When a two-dimensional crystal of molybdenum diselenide (MoSe2) is calculated with r2SCAN, the electron affinity is 4.04 eV.